First-principles data

formula	symmetry	method	result
intermetallic PdAu₃	I4/mmm, no. 139	the Boltzmann equation for a metal (on r2SCAN's electron-phonon coupling, with PBEsol's spin-orbit correction)	conduction-electron mean free path at 300 K calculated with r2SCAN plus any correction for spin-orbit interaction 41.6 nm; ρph(300 K) 2.73 uOhm cm; ρ(300 K) for 8 nm × 8 nm wire (r2SCAN, SOC-corrected where applicable) 18.3 uOhm cm; τ_Drude (300 K, r2SCAN, SOC-corrected where applicable) 38.4 fs; resistivity anisotropy ρ_max/ρ_min (r2SCAN, with any spin-orbit correction) 1.13; r2SCAN electron-phonon resistivity at 300 K in the lowest-resistivity direction, including any SOC correction 2.53 uOhm cm
intermetallic TaW₇	P4/mmm, no. 123	the Boltzmann equation for a metal (on r2SCAN's electron-phonon coupling, with PBEsol's spin-orbit correction)	conduction-electron mean free path at 300 K calculated with r2SCAN plus any correction for spin-orbit interaction 25.5 nm; intrinsic (phonon-limited) resistivity ρe-ph at T = 300 K (r²SCAN plus SOC correction, if any) 6.02 uOhm cm; ρ(300 K) for 8 nm × 8 nm wire (r2SCAN, SOC-corrected where applicable) 23.1 uOhm cm; τ_Drude (300 K, r2SCAN, SOC-corrected where applicable) 24.0 fs; electrical resistivity anisotropy ratio (max/min) 1.02; phonon-limited resistivity along the most conductive direction at 300 K 5.98 uOhm cm
intermetallic Sc₃PtCu₂	P3̄m1, no. 164	the Boltzmann equation for a metal (on r2SCAN's electron-phonon coupling, with PBEsol's spin-orbit correction)	conduction-electron mean free path at 300 K calculated with r2SCAN plus any correction for spin-orbit interaction 3.4 nm; ρph(300 K) 44.03 uOhm cm; ρ(300 K) for 8 nm × 8 nm wire (r2SCAN, SOC-corrected where applicable) 60.0 uOhm cm; τ_Drude (300 K, r2SCAN, SOC-corrected where applicable) 7.6 fs; resistivity anisotropy ρ_max/ρ_min (r2SCAN, with any spin-orbit correction) 1.02; r2SCAN electron-phonon resistivity at 300 K in the lowest-resistivity direction, including any SOC correction 43.73 uOhm cm
fluorite-type PtSn2	Fm-3m	the Boltzmann equation for a metal (on r2SCAN's electron-phonon coupling, with PBEsol's spin-orbit correction)	conduction-electron mean free path at 300 K calculated with r2SCAN plus any correction for spin-orbit interaction 11.7 nm; intrinsic (phonon-limited) resistivity ρe-ph at T = 300 K (r²SCAN plus SOC correction, if any) 14.52 uOhm cm; ρ(300 K) for 8 nm × 8 nm wire (r2SCAN, SOC-corrected where applicable) 26.8 uOhm cm; Drude scattering time τ at 300 K 11.5 fs; resistivity anisotropy ρ_max/ρ_min (r2SCAN, with any spin-orbit correction) 1.00; r2SCAN electron-phonon resistivity at 300 K in the lowest-resistivity direction, including any SOC correction 14.52 uOhm cm
HfNi4P2	P42/mnm	the Boltzmann equation for a metal (on r2SCAN's electron-phonon coupling, with PBEsol's spin-orbit correction)	conduction-electron mean free path at 300 K calculated with r2SCAN plus any correction for spin-orbit interaction 3.0 nm; ρph(300 K) 45.57 uOhm cm; ρ(300 K) for 8 nm × 8 nm wire (r2SCAN, SOC-corrected where applicable) 50.3 uOhm cm; τ_Drude (300 K, r2SCAN, SOC-corrected where applicable) 9.7 fs; resistivity anisotropy ρ_max/ρ_min (r2SCAN, with any spin-orbit correction) 1.26; r2SCAN electron-phonon resistivity at 300 K in the lowest-resistivity direction, including any SOC correction 39.28 uOhm cm
intermetallic SrMgZnSn₂	P4/nmm, no. 129	the Boltzmann equation for a metal (on r2SCAN's electron-phonon coupling, with PBEsol's spin-orbit correction)	conduction-electron mean free path at 300 K calculated with r2SCAN plus any correction for spin-orbit interaction 12.9 nm; intrinsic (phonon-limited) resistivity ρe-ph at T = 300 K (r²SCAN plus SOC correction, if any) 22.90 uOhm cm; ρ(300 K) for 8 nm × 8 nm wire (r2SCAN, SOC-corrected where applicable) 40.2 uOhm cm; τ_Drude (300 K, r2SCAN, SOC-corrected where applicable) 11.9 fs; electrical resistivity anisotropy ratio (max/min) 18.85; phonon-limited resistivity along the most conductive direction at 300 K 15.67 uOhm cm
Ti4Al2ON	P-3m1	phonons alone in r2SCAN, at 300 K	conduction-electron mean free path at 300 K calculated with r2SCAN plus any correction for spin-orbit interaction 4.1 nm; ρph(300 K) 46.36 uOhm cm
intermetallic HgCd₂	I4/mmm, no. 139	the Boltzmann equation for a metal (on r2SCAN's electron-phonon coupling, with PBEsol's spin-orbit correction)	conduction-electron mean free path at 300 K calculated with r2SCAN plus any correction for spin-orbit interaction 7.7 nm; intrinsic (phonon-limited) resistivity ρe-ph at T = 300 K (r²SCAN plus SOC correction, if any) 15.59 uOhm cm; ρ(300 K) for 8 nm × 8 nm wire (r2SCAN, SOC-corrected where applicable) 25.4 uOhm cm; τ_Drude (300 K, r2SCAN, SOC-corrected where applicable) 5.5 fs; resistivity anisotropy ρ_max/ρ_min (r2SCAN, with any spin-orbit correction) 1.09; r2SCAN electron-phonon resistivity at 300 K in the lowest-resistivity direction, including any SOC correction 14.78 uOhm cm
strontium copper silicide SrCu₄Si₂	Cmmm, no. 65	phonons alone in r2SCAN, at 300 K	conduction-electron mean free path at 300 K calculated with r2SCAN plus any correction for spin-orbit interaction 8.6 nm; intrinsic (phonon-limited) resistivity ρe-ph at T = 300 K (r²SCAN plus SOC correction, if any) 13.13 uOhm cm
FeB-type HfB	Pnma	the Boltzmann equation for a metal (on r2SCAN's electron-phonon coupling, with PBEsol's spin-orbit correction)	conduction-electron mean free path at 300 K calculated with r2SCAN plus any correction for spin-orbit interaction 7.0 nm; intrinsic (phonon-limited) resistivity ρe-ph at T = 300 K (r²SCAN plus SOC correction, if any) 17.77 uOhm cm; ρ(300 K) for 8 nm × 8 nm wire (r2SCAN, SOC-corrected where applicable) 17.0 uOhm cm; τ_Drude (300 K, r2SCAN, SOC-corrected where applicable) 11.9 fs; electrical resistivity anisotropy ratio (max/min) 2.34; phonon-limited resistivity along the most conductive direction at 300 K 11.10 uOhm cm
Ta3Mo5	Immm	the Boltzmann equation for a metal (on r2SCAN's electron-phonon coupling, with PBEsol's spin-orbit correction)	conduction-electron mean free path at 300 K calculated with r2SCAN plus any correction for spin-orbit interaction 19.4 nm; intrinsic (phonon-limited) resistivity ρe-ph at T = 300 K (r²SCAN plus SOC correction, if any) 5.16 uOhm cm; ρ(300 K) for 8 nm × 8 nm wire (r2SCAN, SOC-corrected where applicable) 13.4 uOhm cm; τ_Drude (300 K, r2SCAN, SOC-corrected where applicable) 22.0 fs; electrical resistivity anisotropy ratio (max/min) 1.91; phonon-limited resistivity along the most conductive direction at 300 K 4.33 uOhm cm
intermetallic BaPd₂In₃	Cmcm, no. 63	phonons alone in r2SCAN, at 300 K	conduction-electron mean free path at 300 K calculated with r2SCAN plus any correction for spin-orbit interaction 5.4 nm; intrinsic (phonon-limited) resistivity ρe-ph at T = 300 K (r²SCAN plus SOC correction, if any) 42.00 uOhm cm
indium gallium telluride InGaTe	P3m1, no. 156	the Boltzmann equation for a metal (on r2SCAN's electron-phonon coupling, with PBEsol's spin-orbit correction)	conduction-electron mean free path at 300 K calculated with r2SCAN plus any correction for spin-orbit interaction 7.4 nm; intrinsic (phonon-limited) resistivity ρe-ph at T = 300 K (r²SCAN plus SOC correction, if any) 30.32 uOhm cm; ρ(300 K) for 8 nm × 8 nm wire (r2SCAN, SOC-corrected where applicable) 47.4 uOhm cm; τ_Drude (300 K, r2SCAN, SOC-corrected where applicable) 6.9 fs; electrical resistivity anisotropy ratio (max/min) 1.36; phonon-limited resistivity along the most conductive direction at 300 K 24.99 uOhm cm
Sc4GeS3	I4/mmm	phonons alone in r2SCAN, at 300 K	conduction-electron mean free path at 300 K calculated with r2SCAN plus any correction for spin-orbit interaction 7.3 nm; ρph(300 K) 21.85 uOhm cm
Zr8C3O2	C2/m	phonons alone in r2SCAN, at 300 K	conduction-electron mean free path at 300 K calculated with r2SCAN plus any correction for spin-orbit interaction 2.8 nm; ρph(300 K) 90.19 uOhm cm
titanium tantalum nitride TiTaN	P3m1, no. 156	the Boltzmann equation for a metal (on r2SCAN's electron-phonon coupling, with PBEsol's spin-orbit correction)	conduction-electron mean free path at 300 K calculated with r2SCAN plus any correction for spin-orbit interaction 12.3 nm; intrinsic (phonon-limited) resistivity ρe-ph at T = 300 K (r²SCAN plus SOC correction, if any) 21.83 uOhm cm; ρ(300 K) for 8 nm × 8 nm wire (r2SCAN, SOC-corrected where applicable) 41.0 uOhm cm; Drude scattering time τ at 300 K 21.75 fs; resistivity anisotropy ρ_max/ρ_min (r2SCAN, with any spin-orbit correction) 1.63; r2SCAN electron-phonon resistivity at 300 K in the lowest-resistivity direction, including any SOC correction 16.18 uOhm cm
intermetallic PtTl₂	I4/mcm, no. 140	the Boltzmann equation for a metal (on r2SCAN's electron-phonon coupling, with PBEsol's spin-orbit correction)	conduction-electron mean free path at 300 K calculated with r2SCAN plus any correction for spin-orbit interaction 3.7 nm; intrinsic (phonon-limited) resistivity ρe-ph at T = 300 K (r²SCAN plus SOC correction, if any) 54.31 uOhm cm; ρ(300 K) for 8 nm × 8 nm wire (r2SCAN, SOC-corrected where applicable) 67.0 uOhm cm; τ_Drude (300 K, r2SCAN, SOC-corrected where applicable) 4.5 fs; electrical resistivity anisotropy ratio (max/min) 1.54; phonon-limited resistivity along the most conductive direction at 300 K 47.97 uOhm cm
intermetallic VRh₃	Pm3̄m, no. 221	phonons alone in r2SCAN, at 300 K	conduction-electron mean free path at 300 K calculated with r2SCAN plus any correction for spin-orbit interaction 10.2 nm; intrinsic (phonon-limited) resistivity ρe-ph at T = 300 K (r²SCAN plus SOC correction, if any) 10.46 uOhm cm
Sc3MgO	Pm-3m	phonons alone in r2SCAN, at 300 K	conduction-electron mean free path at 300 K calculated with r2SCAN plus any correction for spin-orbit interaction 8.1 nm; ρph(300 K) 27.90 uOhm cm
intermetallic Nb₉Mo₇	Pm3̄m, no. 221	phonons alone in r2SCAN, at 300 K	conduction-electron mean free path at 300 K calculated with r2SCAN plus any correction for spin-orbit interaction 12.6 nm; ρph(300 K) 5.67 uOhm cm
calcium lanthanum nitride Ca₇LaN₃	P3m1, no. 156	phonons alone in r2SCAN, at 300 K	conduction-electron mean free path at 300 K calculated with r2SCAN plus any correction for spin-orbit interaction 18.9 nm; intrinsic (phonon-limited) resistivity ρe-ph at T = 300 K (r²SCAN plus SOC correction, if any) 19.95 uOhm cm
intermetallic HfTa₄Re₅	P4/mmm, no. 123	the Boltzmann equation for a metal (on r2SCAN's electron-phonon coupling, with PBEsol's spin-orbit correction)	conduction-electron mean free path at 300 K calculated with r2SCAN plus any correction for spin-orbit interaction 11.7 nm; ρph(300 K) 15.54 uOhm cm; ρ(300 K) for 8 nm × 8 nm wire (r2SCAN, SOC-corrected where applicable) 31.0 uOhm cm; τ_Drude (300 K, r2SCAN, SOC-corrected where applicable) 16.4 fs; resistivity anisotropy ρ_max/ρ_min (r2SCAN, with any spin-orbit correction) 1.41; r2SCAN electron-phonon resistivity at 300 K in the lowest-resistivity direction, including any SOC correction 14.05 uOhm cm
SrMg2Pd	Cmcm	phonons alone in r2SCAN, at 300 K	conduction-electron mean free path at 300 K calculated with r2SCAN plus any correction for spin-orbit interaction 11.1 nm; intrinsic (phonon-limited) resistivity ρe-ph at T = 300 K (r²SCAN plus SOC correction, if any) 16.76 uOhm cm
yttrium phosphide Y₆P₅	C2/m, no. 12	phonons alone in r2SCAN, at 300 K	conduction-electron mean free path at 300 K calculated with r2SCAN plus any correction for spin-orbit interaction 17.3 nm; ρph(300 K) 23.37 uOhm cm